GGA-PBEsol run on tetragonal intermetallic Ta₂Rh (101) surface (I4/mcm), slab thickness = 11.9 Å finished: mean density of states in a window of roughly ±0.2 eV centred on E_F = 0.966 states/eV per atom
PET-MAD-S 1.6 (machine-learned potential) run on Pd2AgSb (Fm-3m) finished: polycrystalline shear modulus in the Voigt-Reuss-Hill approximation = 17.86 GPa, VRH Young's modulus = 51.54 GPa, stiffness matrix element C11 = 155.4 GPa, stiffness matrix element C12 = 146.5 GPa, stiffness matrix element C44 = 40.56 GPa, Poisson's ratio (Voigt–Reuss–Hill average) = 0.443
TPSS run on rutile tin dioxide (P4₂/mnm), Ge_O center, 25% Ge substitution finished: theoretical E_LUMO − E_HOMO = 0.000 eV
GGA-PBEsol run on Rb2NiBr4Cl2 (I4/mmm), (101) surface, 11.6 Å film finished: electron affinity = 5.68 eV
vdW-DF-cx run on PbCdSe2 (R3m), P substituting for Se (3-fold site), 1 in 14 finished: M_tot per cell = 0.961 μB, maximum spin magnetic moment on a single atom = 0.503 μB
HSEsol run on La2PbI2 (R-3m), sheet, 1 layer finished: VBM depth below vacuum = 4.65 eV
PET-MAD-S 1.6 (machine-learned potential) run on Ta4CoSi (P4/mcc), neutral He interstitial, 24-atom cell, from the pure elements finished: energy of formation = 3.79 eV
HSE run on intermetallic Ba₄Au₃, slab model of the (101̄1) surface, ~9 Å thick finished: mean density of states in a window of roughly ±0.2 eV centred on E_F = 0.816 states/eV per atom
SOGGA run on LaGa6Al (P4/mmm), Hg substituting for Ga (next to 2 Al and 3 Ga), 1 in 24 (remark: doubtful: it includes the strain energy of another functional's geometry) finished: ΔE_sub = 0.16 eV
GGA-PBEsol run on cubic spinel zinc gallate, Bi_Zn center, site fraction 1/4 finished: theoretical widest band gap in the vicinity of the Fermi level = 1.540 eV, theoretical E_LUMO − E_HOMO = 0.000 eV
GGA-PBEsol run on Ir3RhCo4 (R3m), (11-20) surface, 6.6 Å film finished: theoretical E_g = 0.00 eV
PBEsol+SOC run on Mg2VI6 (P-31m), sheet, 1 layer finished: maximum spin magnetic moment on a single atom = 2.594 μB, maximum absolute local orbital moment = 0.031 μB
HSE12 run on triclinic ordered Sn₀.₃₇₅Ge₀.₆₂₅Se₀.₁₂₅Te₀.₈₇₅ (P1) finished: theoretical widest band gap in the vicinity of the Fermi level = 0.656 eV, theoretical E_LUMO − E_HOMO = 0.656 eV
r²SCAN run on NiAs-type PtSn, Zn_Sn center, site fraction 1/24 finished: a = 4.130 angstrom, lattice parameter c = 5.462 angstrom, average bond length at the dopant site (6 nearest neighbors) = 2.699 angstrom, volume change per atom = -0.662 %
vdW-DF-cx run on tetragonal intermetallic V₂Pd (P4/nmm) finished: mean density of states in a window of roughly ±0.4 eV centred on E_F = 0.959 states/eV per atom
r2SCAN+SOC run on rhombohedral intermetallic Ca₁₂GaAu₁₅ (R3̄) finished: mean density of states in a window of roughly ±0.4 eV centred on E_F = 0.437 states/eV per atom